TPSS run on ScSCl (Pmmn), sheet, 2 layers finished: E_vac − E_CBM = 4.56 eV
DFT (PBEsol) run on Ta₅Nb₃C₄ (Cm), W_Nb center (site 1 of 3), W doping level: 11.1% finished: D(E) averaged from about 0.4 eV below to about 0.4 eV above EF = 0.340 states/eV per atom
DFT (PBEsol) run on (0001)-oriented Nb₅Mo₄ surface (P3̄m1), slab thickness = 8.3 Å finished: D(E) averaged from about 0.2 eV below to about 0.2 eV above EF = 0.814 states/eV per atom
hybrid DFT (HSE06) run on W7Ag (Cmmm) (remark: doubtful: it includes the strain energy of another functional's geometry) finished: ΔEf = 0.20 eV per atom
DFT (r2SCAN) run on V₂TaNb₂C₅ (C2/m), neutral Hᵢ center, 30-atom host supercell, chemical potentials taken from the elemental phases finished: defect formation enthalpy ΔHf = 1.57 eV
r²SCAN+SOC run on (110)-oriented Nb₃Rh surface (Fm3̄m), slab thickness = 9.0 Å finished: D(E) averaged from about 0.2 eV below to about 0.2 eV above EF = 0.828 states/eV per atom
SevenNet-l3i5 (machine-learned potential) run on Ti₁₀Ga₆C (P3̄1m) finished: bulk elastic modulus = 108 GPa
r²SCAN+D3(BJ) run on Hf₂ZrVSe₈ (P2/m) finished: D(E) averaged from about 0.4 eV below to about 0.4 eV above EF = 0.267 states/eV per atom, spin polarization P close to the Fermi level = 59.42 %, max. atomic spin moment ms = 1.508 μB
DFT (PBEsol) run on CdGaBiTe (Cm) finished: elastic-constant Debye temperature TD = 171.2 K
DFT (r2SCAN) run on Fe₃Pt₁₃ (Amm2), neutral Vac_Pt center (site 4 of 7), Fe-rich environment, 32 atoms per supercell (remark: doubtful: it includes the strain energy of another functional's geometry) finished: defect formation enthalpy ΔHf = 0.57 eV
DFT (r2SCAN) run on Sr₄IrPt₃Si₄ (I4̄2m) (remark: doubtful) finished: ΔE_mix vs. P4/nmm SrIrSi and P4/nmm SrPtSi = -2.764 meV per atom
WC run on Hf₂Ge (I4/mcm) finished: D(E) averaged from about 0.4 eV below to about 0.4 eV above EF = 0.489 states/eV per atom
r²SCAN+rVV10 run on (101̄0)-oriented BaMnP₂S₈ surface (P3̄), slab thickness = 10.0 Å finished: net spin moment = 0.25 μB/atom
DFT-LDA run on (111)-oriented vacancy-ordered double perovskite rubidium hexachlorozirconate surface (Fm3̄m), slab thickness = 11.7 Å finished: E_vac − E_CBM = 3.52 eV
DFT (r2SCAN) run on Mn₃FeB₃C (Pm) finished: computed band gap = 0.00 eV
DFT (PBEsol) run on Rb₃PtO₄ (I4/mmm), neutral Vac_Rb center (4-fold site), 32-atom host supercell, chemical potentials taken from the elemental phases finished: defect formation enthalpy ΔHf = 2.74 eV
DFT (r2SCAN) run on Ru₄Pt (P6₃/mmc), Au_Pt center, Au doping level: 16.7% finished: D(E) averaged from about 0.4 eV below to about 0.4 eV above EF = 0.912 states/eV per atom
HSEsol run on CrPd₁₄Ag (P4/mmm), neutral Bᵢ center, 32 atoms per supercell finished: D(E) averaged from about 0.4 eV below to about 0.4 eV above EF = 0.574 states/eV per atom, spin polarization P close to the Fermi level = 46.66 %, net magnetic moment of the simulation cell (spin only) = 1.533 μB, max. atomic spin moment ms = 3.532 μB
DFT (r2SCAN) run on Mg₇Sn (I4/mmm), Al_Sn center, 1 out of 9 finished: D(E) averaged from about 0.4 eV below to about 0.4 eV above EF = 0.367 states/eV per atom
vdW-DF-cx run on (0001)-oriented Pd₃Ag surface (P6₃/mmc), slab thickness = 4.6 Å finished: vacuum work function = 5.21 eV
rev-vdW-DF2 run on Pt₂SSe₂Te (P2₁), isolated sheet, 3 monolayers (remark: doubtful) finished: E_vac − E_CBM = 5.08 eV
SevenNet-0 (machine-learned potential) run on Ru₂CoAl₃ (P4/nmm) finished: lowest zone-centre optic mode frequency (negative when imaginary) = 53.27 cm^-1
optB88-vdW run on Ca₄HfNb₃N₈ (R3̄m), neutral Cᵢ center, 32-atom host supercell, chemical potentials taken from the elemental phases (remark: doubtful: it includes the strain energy of another functional's geometry) finished: defect formation enthalpy ΔHf = 4.24 eV
DFT (PBEsol) run on (110)-oriented Ta₃WMo₂ surface (P4/mmm), slab thickness = 9.0 Å finished: surface energy per unit area = 3.03 J/m^2
DFT (PBEsol) run on YB₂C (Pbam) finished: elastic-constant Debye temperature TD = 830.7 K
DFT (r2SCAN) run on MoRu₃Al₂ (P4/mmm) finished: lattice constant a = 3.005 Å, lattice constant c = 9.141 Å, theoretical density = 9.117 g/cm^3, mean nearest-neighbour distance = 2.599 Å, minimum nearest-neighbour distance = 2.560 Å
DFT (PBEsol) run on Fe₃RuP₄ (C2) finished: D(E) averaged from about 0.4 eV below to about 0.4 eV above EF = 0.617 states/eV per atom, Hill shear modulus = 71.57 GPa, isotropic Young's modulus in the Voigt–Reuss–Hill (VRH) scheme = 193.7 GPa, ω_max(Γ) of the simulation cell = 464.1 cm^-1, ΔE_mix vs. Immm RuP and Immm FeP = 29.77 meV per atom, Voigt-Reuss-Hill Poisson ratio ν_VRH = 0.353
DFT (PBEsol) run on BaSrCu₂Si₂, (112̄0)-oriented slab, approximately 8 Å thick, with Cs on the outermost Ba sites finished: mean nearest-neighbour distance = 2.598 Å, thickness between the outermost atoms = 7.878 Å, minimum distance d_min from a substitution site to any atom in the rest of the slab = 3.633 Å
HSEsol run on Hf₅CN₄ (C2/m) finished: D(E) averaged from about 0.2 eV below to about 0.2 eV above EF = 0.229 states/eV per atom
PET-MAD-S 1.6 (machine-learned potential) run on BaSr₂Ca₃ (P4/mmm) (remark: doubtful: it relaxed to a cell whose proportions differ from the given one's by over 8%) finished: elastic tensor component C44 = 14.80 GPa, Voigt-Reuss-Hill Poisson ratio ν_VRH = 0.308
DFT (r2SCAN) run on Ca₃SiO (Imma), S_O center, 1 out of 6 finished: lattice constant a = 6.747 Å, unit-cell edge length b = 9.581 Å, lattice constant c = 6.790 Å, average distance from the impurity site to the 6 nearest atoms = 2.596 Å, change in cell volume per atom = 5.831 %
DFT (PBEsol) run on andalusite (Al₂SiO₅), As_Si center, 1 out of 4 finished: net magnetic moment of the simulation cell (spin only) = 1 μB, max. atomic spin moment ms = 0.185 μB